Calculated properties

OsSn7Zn8Cu8Ag8Se32 [#82] was studied in HSE06, where its computed VBM–CBM gap equals 0.8 eV. The (11-3) surface of Gd2NiPtO6 [P21/c] was studied in r²SCAN, where its surface energy γ equals 1.6 J m-2. AuLa8Ba3F32 [#1] was studied in PBE0, where its computed VBM–CBM gap equals 3.6 eV. Co2ZrSi2 [#139] was studied in GGA-PBEsol, where its ΔH_f equals -0.9 eV per atom. Ti2FePd9 [P4/mmm] was studied in r²SCAN, where its mean atomic volume equals 15 Å³ per atom. SiS [#36] was studied in r2SCAN+D4, where its magnetic moment equals 0.0 Bohr magnetons per atom. A (10-1)-oriented surface of Zn2Eu2P3 [#12] was studied in r2SCAN+rVV10, where its surface energy γ equals 0.8 J m-2. V2Cu5O10 [#2] was studied in r2SCAN+U+rVV10, where its G-modulus equals 39 GPa and its Young's modulus E equals 98 GPa. GaY3O6 [#36] was studied in an estimate of Ce³⁺'s light (r2SCAN+U ΔSCF and a learned potential's force constants), where its predicted Stokes shift ΔS of the Ce³⁺ activator equals 0.45 eV and its estimated bandwidth of each component of the Ce³⁺ emission doublet at room temperature equals 283 meV. Ga2Ta5C3 [#166] was studied in GGA-PBEsol, where its magnetic moment equals 0.0 Bohr magnetons per atom. Within r²SCAN, K2Na2NbW3O12 [Pmm2] is found to have a G-modulus of 121 GPa and a Young's modulus E of 307 GPa. Within r2SCAN+rVV10, the (110) surface of ZrSn2Se4 [Pbam] is found to have an ionization potential (IP) of 4.8 eV. Within HSE06, Ga5As3Te3 [#7] is found to have a computed VBM–CBM gap of 0.5 eV. spinel MoAg2O4 was studied in an optimally tuned hybrid (PBE-based), where its tuned percentage of short-range HF exchange equals 41.1 % and its mean-square spread of the Wannier orbital chosen for optimal tuning equals 0.74 Å². Within r²SCAN, a (210)-oriented surface of GaSr2N [#62] is found to have a work function of 2.7 eV. perovskite TaKO3 was studied in the study of doping limits (r2SCAN, against HSE06's band edges), where its E_C − E_F at the n-type doping limit equals -1.26 eV and its p-type doping limit above the VBM equals 0.91 eV. Ta3NaO8 [#72] was studied in r²SCAN, where its ion-clamped dielectric constant (r²SCAN) equals 5.18. V5Sb4 [#87] was studied in GGA-PBEsol, where its mean atomic volume equals 18 Å³ per atom. ZnPdGd [#189] was studied in r2SCAN+rVV10, where its ΔH_f equals -0.7 eV per atom. Sn on V's site in V2O5 [C2/m] was studied in the study of a defect (r2SCAN+rVV10, along one configuration coordinate), where its full width at half height of the defect luminescence band at room temperature equals 0.54 eV and its defect Huang-Rhys factor S equals 24.4. CoMgO2 [#123] was studied in r2SCAN+U+rVV10, where its ΔH_f equals -2.1 eV per atom. LiSO3Cl [C2/m] was studied in r²SCAN, where its theoretical density equals 1.97 g/cc, its signed distance to the hull of all other phases (positive above) equals -24 meV per atom and its atomization energy per atom equals 3.93 eV per atom. Within derived from HSE06, and from the study of self-trapping (r2SCAN+rVV10, with the carrier's self-interaction removed), with any spin-orbit correction, Y2O4 [#12] is found to have a computed band gap (including any spin-orbit correction) minus the self-trapped electron level depth of 1.33 eV. NbCrS5 [#11] was studied in r2SCAN+rVV10 (remark: the magnetic order is undecided), where its magnetic moment equals 0.4 Bohr magnetons per atom. Sc4As3Te [Cmmm] was studied in r²SCAN, where its elongation of the Wulff shape equals 1.02, its ECS flatness equals 1.007, its proportion of the equilibrium particle surface occupied by the dominant facet type equals 67 %, its area-averaged γ of the equilibrium crystal shape (ECS) equals 0.61 J m-2, its E_form (5 nm NP) equals -1.420 eV per atom and its Wulff shape sphericity Ψ equals 0.81. Within r²SCAN, a (010)-oriented surface of AlMg4Sc3 [#71] is found to have a work function of 3.7 eV. Within r²SCAN, MoBe12 [I4/mmm] is found to have a computed VBM–CBM gap of 0.0 eV. Experimentally, it has a band gap of 0 eV (metallic, no gap). Within r²SCAN, interstitial Be in MoN2 [P-6m2] (remark: may include the filling of a band) is found to have an interstitial beryllium binding energy of -3.51 eV. Within r2SCAN+U, Ba7PbW16O48 [C2/m] is found to have a G-modulus of 33 GPa and a Young's modulus E of 88 GPa. Within r²SCAN, the point defect F(i) in InFe7N2 [#225] (remark: with a doubt in its output) is found to have an interstitial fluorine binding energy of 1.92 eV. The (312) surface of Fe3CoAl4 [I4/mmm] was studied in r²SCAN, where its surface energy γ equals 2.2 J m-2. RbNb4O6 [P4/mmm] was studied in r²SCAN, where its theoretical density equals 6.38 g/cc, its signed distance to the hull of all other phases (positive above) equals -14 meV per atom, its atomization energy per atom equals 6.42 eV per atom and its density of states at the Fermi level equals 0.27 per eV per atom.